First-principles data

| formula | system | functional | distance from the As atom to its nearest neighbour, Cu (charge 0) [Å] | displacement of the As atom from the lattice site (charge 0) [Å] | distance from the As atom to its nearest neighbour, Cu (charge -1) [Å] | displacement of the As atom from the lattice site (charge -1) [Å] |
|---|---|---|---|---|---|---|
| cuprite cuprous oxide | As(O) defect | DFT-r2SCAN | 2.23 | 1.15 | 2.20 | 0.38 |